## gas-phase reaction Ti(MeCp)H3 → Ti(MeCp)H2 + H
a collision-limit estimate on ωB97M(2)//PBE0-D3(BJ) results
remark: not checked against measurements
log10 of an upper bound on the high-pressure rate constant in s⁻¹ (200 °C): -9.0
log10 of an upper bound on the high-pressure rate constant in s⁻¹ (300 °C): -4.4
log10 of an upper bound on the high-pressure rate constant in s⁻¹ (400 °C): -1.1

## gas-phase reaction SnCl2(NMe3) → SnCl2 + NMe3
a collision-limit estimate on PBE0-D3(BJ) results
remark: not checked against measurements
log10 of an upper bound on the high-pressure rate constant in s⁻¹ (200 °C): 6.3
log10 of an upper bound on the high-pressure rate constant in s⁻¹ (300 °C): 8.4
log10 of an upper bound on the high-pressure rate constant in s⁻¹ (400 °C): 9.8

## gas-phase reaction CHBr3 → CHBr2 + Br
a collision-limit estimate on ωB97M-V//PBE0-D3(BJ) results
remark: not checked against measurements
log10 of an upper bound on the high-pressure rate constant in s⁻¹ (200 °C): -9.3
log10 of an upper bound on the high-pressure rate constant in s⁻¹ (300 °C): -4.6
log10 of an upper bound on the high-pressure rate constant in s⁻¹ (400 °C): -1.3

## gas-phase reaction AlMe2(acac) → AlMe2 + acac, acac: acetylacetonato
a collision-limit estimate on r2SCAN-D4//PBE0-D3(BJ) results
remark: not checked against measurements
log10 of an upper bound on the high-pressure rate constant in s⁻¹ (200 °C): -41.1
log10 of an upper bound on the high-pressure rate constant in s⁻¹ (300 °C): -30.3
log10 of an upper bound on the high-pressure rate constant in s⁻¹ (400 °C): -22.7

## gas-phase reaction ScCp2(SH) → ScCp2 + SH
a collision-limit estimate on PBE0-D3(BJ) results
remark: not checked against measurements
log10 of an upper bound on the high-pressure rate constant in s⁻¹ (200 °C): -22.6
log10 of an upper bound on the high-pressure rate constant in s⁻¹ (300 °C): -15.6
log10 of an upper bound on the high-pressure rate constant in s⁻¹ (400 °C): -10.6

## gas-phase reaction ZrMeCl3 → ZrCl3 + Me
a collision-limit estimate on ωB97M(2)//PBE0-D3(BJ) results
remark: not checked against measurements
log10 of an upper bound on the high-pressure rate constant in s⁻¹ (200 °C): -14.6
log10 of an upper bound on the high-pressure rate constant in s⁻¹ (300 °C): -9.0
log10 of an upper bound on the high-pressure rate constant in s⁻¹ (400 °C): -5.1

## gas-phase reaction ZnMe2(NHMe2) → ZnMe2 + HNMe2
a collision-limit estimate on CCSD(T)//PBE0-D3(BJ) results
remark: not checked against measurements
log10 of an upper bound on the high-pressure rate constant in s⁻¹ (200 °C): 12.0
log10 of an upper bound on the high-pressure rate constant in s⁻¹ (300 °C): 12.9

## gas-phase reaction WOF4(PMe3) → WOF4 + PMe3
a collision-limit estimate on ωB97M-V//PBE0-D3(BJ) results
remark: not checked against measurements
log10 of an upper bound on the high-pressure rate constant in s⁻¹ (200 °C): 7.3
log10 of an upper bound on the high-pressure rate constant in s⁻¹ (300 °C): 9.0
log10 of an upper bound on the high-pressure rate constant in s⁻¹ (400 °C): 10.3

## the gas-phase reaction SbH2(iBu) → SbH2 + iBu
a collision-limit estimate on r2SCAN-D4//PBE0-D3(BJ) results
remark: not checked against measurements
log10 of an upper bound on the high-pressure rate constant in s⁻¹ (200 °C): -3.7
log10 of an upper bound on the high-pressure rate constant in s⁻¹ (300 °C): 0.2
log10 of an upper bound on the high-pressure rate constant in s⁻¹ (400 °C): 3.0

## gas-phase reaction TiEt(NMe2)3 → Ti(NMe2)3 + Et
a collision-limit estimate on CCSD(T)//PBE0-D3(BJ) results
remark: not checked against measurements
log10 of an upper bound on the high-pressure rate constant in s⁻¹ (200 °C): -9.7
log10 of an upper bound on the high-pressure rate constant in s⁻¹ (300 °C): -4.6
log10 of an upper bound on the high-pressure rate constant in s⁻¹ (400 °C): -1.1

## gas-phase reaction RuF → Ru + F
a collision-limit estimate on PBE0-D3(BJ) results
remark: not checked against measurements; spin-orbit coupling is treated only roughly
log10 of an upper bound on the high-pressure rate constant in s⁻¹ (200 °C): -28.0
log10 of an upper bound on the high-pressure rate constant in s⁻¹ (300 °C): -20.4
log10 of an upper bound on the high-pressure rate constant in s⁻¹ (400 °C): -15.1

## gas-phase reaction BH2(OMe) → BH2 + OMe
a collision-limit estimate on ωB97M(2)//PBE0-D3(BJ) results
remark: not checked against measurements
log10 of an upper bound on the high-pressure rate constant in s⁻¹ (200 °C): -46.5
log10 of an upper bound on the high-pressure rate constant in s⁻¹ (300 °C): -35.2
log10 of an upper bound on the high-pressure rate constant in s⁻¹ (400 °C): -27.2

## the gas-phase reaction Mo(CO)5(PH3) → Mo(CO)4(PH3) + CO
a collision-limit estimate on ωB97M-V//PBE0-D3(BJ) results
remark: not checked against measurements
log10 of an upper bound on the high-pressure rate constant in s⁻¹ (200 °C): 0.0
log10 of an upper bound on the high-pressure rate constant in s⁻¹ (300 °C): 3.0
log10 of an upper bound on the high-pressure rate constant in s⁻¹ (400 °C): 5.1

## gas-phase reaction Co(dmap)3 → Co(dmap)2 + dmap, dmap: 1-dimethylamino-2-propoxo
a collision-limit estimate on ωB97M(2)//PBE0-D3(BJ) results
remark: not checked against measurements; a ground state's spin is unsure
log10 of an upper bound on the high-pressure rate constant in s⁻¹ (200 °C): 3.0
log10 of an upper bound on the high-pressure rate constant in s⁻¹ (300 °C): 6.2
log10 of an upper bound on the high-pressure rate constant in s⁻¹ (400 °C): 8.4

## the gas-phase reaction AgCl(C2H4) → AgCl + C2H4
a collision-limit estimate on ωB97M(2)//PBE0-D3(BJ) results
remark: not checked against measurements
log10 of an upper bound on the high-pressure rate constant in s⁻¹ (200 °C): 4.4
log10 of an upper bound on the high-pressure rate constant in s⁻¹ (300 °C): 6.6
log10 of an upper bound on the high-pressure rate constant in s⁻¹ (400 °C): 8.2

## the gas-phase reaction SeClI → SeCl + I
a collision-limit estimate on PBE0-D3(BJ) results
remark: not checked against measurements; spin-orbit coupling is treated only roughly
log10 of an upper bound on the high-pressure rate constant in s⁻¹ (200 °C): -2.6
log10 of an upper bound on the high-pressure rate constant in s⁻¹ (300 °C): 0.5
log10 of an upper bound on the high-pressure rate constant in s⁻¹ (400 °C): 2.7

## the gas-phase reaction [ZnCl(OiPr)]2 → 2 ZnCl(OiPr)
a collision-limit estimate on PBE0-D3(BJ) results
remark: not checked against measurements
log10 of an upper bound on the high-pressure rate constant in s⁻¹ (200 °C): -1.5
log10 of an upper bound on the high-pressure rate constant in s⁻¹ (300 °C): 2.1
log10 of an upper bound on the high-pressure rate constant in s⁻¹ (400 °C): 4.6

## the gas-phase reaction BiMe2(hmds) → BiMe2 + hmds, hmds: bis(trimethylsilyl)amido
a collision-limit estimate on r2SCAN-D4//PBE0-D3(BJ) results
remark: not checked against measurements
log10 of an upper bound on the high-pressure rate constant in s⁻¹ (200 °C): -4.2
log10 of an upper bound on the high-pressure rate constant in s⁻¹ (300 °C): 0.1
log10 of an upper bound on the high-pressure rate constant in s⁻¹ (400 °C): 3.1

## gas-phase reaction B(NMe2) → B + NMe2
a collision-limit estimate on CCSD(T)//PBE0-D3(BJ) results
remark: not checked against measurements
log10 of an upper bound on the high-pressure rate constant in s⁻¹ (200 °C): -37.2
log10 of an upper bound on the high-pressure rate constant in s⁻¹ (300 °C): -27.7
log10 of an upper bound on the high-pressure rate constant in s⁻¹ (400 °C): -21.0

## gas-phase reaction HfF4(SMe2) → HfF4 + Me2S
a collision-limit estimate on PBE0-D3(BJ) results
remark: not checked against measurements
log10 of an upper bound on the high-pressure rate constant in s⁻¹ (200 °C): 9.5
log10 of an upper bound on the high-pressure rate constant in s⁻¹ (300 °C): 10.9
log10 of an upper bound on the high-pressure rate constant in s⁻¹ (400 °C): 11.8

## gas-phase reaction Al(NMe2) → Al + NMe2
a collision-limit estimate on ωB97M-V//PBE0-D3(BJ) results
remark: not checked against measurements
log10 of an upper bound on the high-pressure rate constant in s⁻¹ (200 °C): -23.9
log10 of an upper bound on the high-pressure rate constant in s⁻¹ (300 °C): -16.8
log10 of an upper bound on the high-pressure rate constant in s⁻¹ (400 °C): -11.8

## gas-phase reaction RuCp2 → RuCp + Cp
a collision-limit estimate on ωB97M-V//PBE0-D3(BJ) results
remark: not checked against measurements; unsure, as CCSD(T) disagrees
log10 of an upper bound on the high-pressure rate constant in s⁻¹ (200 °C): -41.7
log10 of an upper bound on the high-pressure rate constant in s⁻¹ (300 °C): -30.6
log10 of an upper bound on the high-pressure rate constant in s⁻¹ (400 °C): -22.7

## gas-phase reaction Zr(SiH3)(OMe)3 → Zr(OMe)3 + SiH3
a collision-limit estimate on CCSD(T)//PBE0-D3(BJ) results
remark: not checked against measurements
log10 of an upper bound on the high-pressure rate constant in s⁻¹ (200 °C): -10.0
log10 of an upper bound on the high-pressure rate constant in s⁻¹ (300 °C): -5.0
log10 of an upper bound on the high-pressure rate constant in s⁻¹ (400 °C): -1.5

## the gas-phase reaction As(SiMe3)3 → As(SiMe3)2 + SiMe3
a collision-limit estimate on r2SCAN-D4//PBE0-D3(BJ) results
remark: not checked against measurements
log10 of an upper bound on the high-pressure rate constant in s⁻¹ (200 °C): -10.7
log10 of an upper bound on the high-pressure rate constant in s⁻¹ (300 °C): -5.2
log10 of an upper bound on the high-pressure rate constant in s⁻¹ (400 °C): -1.4

## gas-phase reaction In(dmamp) → In + dmamp, dmamp: 1-dimethylamino-2-methyl-2-propoxo
a collision-limit estimate on ωB97M(2)//PBE0-D3(BJ) results
remark: not checked against measurements; spin-orbit coupling is treated only roughly
log10 of an upper bound on the high-pressure rate constant in s⁻¹ (200 °C): -24.7
log10 of an upper bound on the high-pressure rate constant in s⁻¹ (300 °C): -17.4
log10 of an upper bound on the high-pressure rate constant in s⁻¹ (400 °C): -12.3

## gas-phase reaction FeCpI(CO)2 → FeCp(CO)2 + I
a collision-limit estimate on PBE0-D3(BJ) results
remark: not checked against measurements
log10 of an upper bound on the high-pressure rate constant in s⁻¹ (200 °C): -3.6
log10 of an upper bound on the high-pressure rate constant in s⁻¹ (300 °C): 0.0
log10 of an upper bound on the high-pressure rate constant in s⁻¹ (400 °C): 2.6

## the gas-phase reaction Fe(CO)4(PH3) → Fe(CO)3(PH3) + CO
a collision-limit estimate on PBE0-D3(BJ) results
remark: not checked against measurements; a ground state's spin is unsure
log10 of an upper bound on the high-pressure rate constant in s⁻¹ (200 °C): 2.9
log10 of an upper bound on the high-pressure rate constant in s⁻¹ (300 °C): 5.9
log10 of an upper bound on the high-pressure rate constant in s⁻¹ (400 °C): 8.0

## gas-phase reaction W(CO)5(py) → W(CO)5 + pyridine, py: pyridine
a collision-limit estimate on r2SCAN-D4//PBE0-D3(BJ) results
remark: not checked against measurements
log10 of an upper bound on the high-pressure rate constant in s⁻¹ (200 °C): 1.2
log10 of an upper bound on the high-pressure rate constant in s⁻¹ (300 °C): 4.3
log10 of an upper bound on the high-pressure rate constant in s⁻¹ (400 °C): 6.5

## gas-phase reaction MoFCl5 → MoCl5 + F
a collision-limit estimate on ωB97M-V//PBE0-D3(BJ) results
remark: not checked against measurements
log10 of an upper bound on the high-pressure rate constant in s⁻¹ (200 °C): -9.4
log10 of an upper bound on the high-pressure rate constant in s⁻¹ (300 °C): -4.8
log10 of an upper bound on the high-pressure rate constant in s⁻¹ (400 °C): -1.5

## the gas-phase reaction CoCl2(PMe3) → CoCl2 + PMe3
a collision-limit estimate on ωB97M(2)//PBE0-D3(BJ) results
remark: not checked against measurements; a ground state's spin is unsure
log10 of an upper bound on the high-pressure rate constant in s⁻¹ (200 °C): 2.8
log10 of an upper bound on the high-pressure rate constant in s⁻¹ (300 °C): 5.2
log10 of an upper bound on the high-pressure rate constant in s⁻¹ (400 °C): 7.0

## gas-phase reaction SiH2Me2 → SiHMe2 + H
a collision-limit estimate on r2SCAN-D4//PBE0-D3(BJ) results
remark: not checked against measurements
log10 of an upper bound on the high-pressure rate constant in s⁻¹ (200 °C): -24.0
log10 of an upper bound on the high-pressure rate constant in s⁻¹ (300 °C): -16.8
log10 of an upper bound on the high-pressure rate constant in s⁻¹ (400 °C): -11.7

## gas-phase reaction GeF3(OH) → GeF3 + OH
a collision-limit estimate on ωB97M-V//PBE0-D3(BJ) results
remark: not checked against measurements
log10 of an upper bound on the high-pressure rate constant in s⁻¹ (200 °C): -29.2
log10 of an upper bound on the high-pressure rate constant in s⁻¹ (300 °C): -21.0
log10 of an upper bound on the high-pressure rate constant in s⁻¹ (400 °C): -15.3